Computed values

Task: estimate the r²SCAN+rVV10 with HSE06 band edges result for I substituting for Se (I_{Se}) in Sr₂Si₂Se₅ (No. 14) (site 4e at 0.33 0.51 0.29, in the growth that favours it most) (remark: further charges may be stable).
Answer: E_form (E_F at midgap) 0.85 eV

Q: What does r²SCAN with HSE06 band edges give for interstitial H in Cu2ZnSiSe4 (Pmn21)?
A: The (+/−) defect level above the top of the valence band is 0.67 eV and the (+/−) defect level below the bottom of the conduction band is 1.00 eV.

Task: estimate the r²SCAN with HSE06 band edges result for Al substituting for Zr (Al_{Zr}) in tetragonal strontium zirconium oxide (remark: The perfect crystal gains by a distortion that a defect or a carrier set off in another calculation, so it is probably unstable at 0 K, and these numbers are for the undistorted form).
Answer: unpaired electron count at charge +2 1, unpaired electron count at charge +1 0.00, unpaired electron count at charge 0 1 and unpaired electron count at charge -1 0.00

Task: estimate the r²SCAN with HSE06 band edges result for an Al self-interstitial (Alᵢ) in Ca₃Al₂As₄ (No. 15).
Answer: no-phonon line energy for hole trapping by the defect in charge state +1 0.92 eV, Franck–Condon shift for hole capture at charge +1 0.32 eV, mean energy of the phonons coupled to hole capture by a centre of charge +1 24 meV, lower bound on the electron–phonon coupling strength (Huang–Rhys S) for hole capture at defect charge +1 13.2, classical activation energy for non-radiative capture of a hole by the defect with charge +1 0.29 eV and luminescence peak if a centre of charge +1 captures a hole radiatively 0.60 eV

Q: What does r²SCAN with HSE06 band edges give for a Mg vacancy (V_{Mg}) in orthoenstatite-type magnesium metagermanate (site 8c at 0.16 0.12 0.51) (remark: further charges may be stable)?
A: The unpaired electron count at charge +2 is 0.00, the unpaired electron count at charge 0 is 2, the unpaired electron count at charge -1 is 1 and the unpaired electron count at charge -2 is 0.00.

Q: What does r2SCAN give for a (001)-oriented lead zirconium oxide surface (No. 55) (outermost layer Pb₂O₂, subsurface O and, on the other side, outermost layer O, subsurface O and 2 Zr)?
A: The mean surface excess energy per unit area is 0.84 J/m² and the average of the principal surface stresses (mean of both faces, tension positive) is 1.2 N/m.

Task: estimate the r²SCAN+rVV10 with HSE06 band edges result for H at an interstitial site (Hᵢ) in KInBr₃ (No. 147) (in the growth that favours it most).
Answer: E_form (E_F at midgap) 1.65 eV

Q: What does r2SCAN give for a (011)-oriented ScRuGa surface (No. 74) (outermost layer RuGa₂, subsurface Sc)?
A: The work function is 4.66 eV.

Q: What does r²SCAN with HSE06 band edges give for O vacancy in Ba2TiSi2O8 (P4bm) (site 2a at 0 0 0.78) (remark: further charges may be stable)?
A: The (2+/+) defect level above the top of the valence band is 3.96 eV, the (2+/+) defect level below the bottom of the conduction band is 1.89 eV, the (+/0) defect level above the top of the valence band is 4.88 eV and the donor ionization energy (+/0) is 0.96 eV.

Task: estimate the r²SCAN+rVV10 with HSE06 band edges result for a K self-interstitial (Kᵢ) in cubic potassium cesium antimonide (in the growth that favours it most).
Answer: formation energy (charge +1, Fermi level at VBM) 1.04 eV and formation energy (charge 0, Fermi level at VBM) 2.80 eV

Q: What does HSE06 give for a (001)-oriented Mg₅TeSe₄ surface (No. 119) (outermost layer a half-occupied layer of Mg, subsurface Se, Mg, Se, Mg, Se, Mg and Se, from the bulk band edges)?
A: The electron affinity is 2.97 eV.

Q: What does r²SCAN+rVV10 with HSE06 band edges give for F substituting for Se (F_{Se}) in Sc₃In₃ZrSe₈ (No. 166) (site 6c at 0 0 0.23, in the growth that favours it most)?
A: The E_form (E_F at midgap) is 1.23 eV.

Task: estimate the r2SCAN result for a (101)-oriented surface of barium molybdate(VI) (No. 141) (outermost layer Ba, subsurface 2 O).
Answer: outward displacement of the outermost Ba atoms relative to the slab centre -0.25 angstrom

Q: What does HSE06 give for C substituting for O (C_{O}) in monoclinic scandium(III) oxide (site 2a at 0 0 0) (remark: further charges may be stable)?
A: The (4+/2+) defect level above the top of the valence band is 2.10 eV, the (4+/2+) defect level below the bottom of the conduction band is 3.13 eV, the (2+/+) defect level above the top of the valence band is 2.58 eV, the (2+/+) defect level below the bottom of the conduction band is 2.64 eV, the (+/−) defect level above the top of the valence band is 2.75 eV and the (+/−) defect level below the bottom of the conduction band is 2.48 eV.

Task: estimate the r2SCAN result for Si on Hf's site next to a vacancy of O in monoclinic HfO2 (P21/c).
Answer: (2+/0) defect level above the top of the valence band 3.25 eV, acceptor ionization energy (0/−) 3.70 eV and (−/2−) defect level above the top of the valence band 4.45 eV

Q: What does r²SCAN+rVV10 with HSE06 band edges give for Li substituting for Cd (Li_{Cd}) in CdAl₄Sb₄S (No. 160) (in the growth that favours it most)?
A: The E_form (E_F at midgap) is 0.66 eV.

Task: estimate the r²SCAN+rVV10 with HSE06 band edges result for Cr substituting for Sc (Cr_{Sc}) in BaCuScTe₂Se (No. 63).
Answer: acceptor ionization energy (0/−) 0.77 eV and (0/−) defect level below the bottom of the conduction band 0.24 eV

Q: What does r2SCAN give for a (101̄1)-oriented NiCu₃ surface (No. 166) (outermost layer a half-occupied layer of Cu, subsurface Cu and Ni)?
A: The outward displacement of the outermost Cu atoms relative to the slab centre is -0.10 angstrom.

Task: estimate the r²SCAN+rVV10 result for PtSn₃S₈ (No. 166).
Answer: E_exf 15.8 meV/Å^2, exfoliation energy 60 meV per atom and exfoliation energy for a more favorable stacking order 17.7 meV/Å^2

Task: estimate the r²SCAN with HSE06 band edges result for Si on Ge's site in GeSi2O6 (C2/c) (in the growth that favours it most) (remark: Its formation energy is below zero at every Fermi level, so either the crystal takes up this defect in bulk, or a competing phase that would limit it isn't listed).
Answer: formation energy (charge 0, Fermi level at VBM) -0.36 eV

Q: What does r2SCAN give for a neutral O vacancy in CaGe4O9 (C2) (site 4c at 0.2 0.42 0.49, O-rich)?
A: The defect formation energy without geometry optimisation is 4.70 eV and the total moment difference (final − initial) is 0.0 Bohr magnetons.

Q: What does r2SCAN give for a (001)-oriented LaMg₁₁Ag surface (No. 12) (outermost layer a half-occupied layer of MgAg, subsurface 2 Mg)?
A: The work function is 3.68 eV.

Task: estimate the r²SCAN+rVV10 result for a (331)-oriented cubic potassium bromoplatinate surface (outermost layer 2 Br (out of KBr₃), subsurface KBr (out of KBr₃) and Pt).
Answer: energy of occupied surface states above the valence band maximum 0.12 eV and tensile surface stress τ averaged over in-plane directions 0.1 N/m

Q: What does r²SCAN with HSE06 band edges give for La substituting for Ba (La_{Ba}) in monoclinic dibarium magnesium disilicate (remark: further charges may be stable)?
A: The unpaired electron count at charge +1 is 0.00 and the unpaired electron count at charge 0 is 1.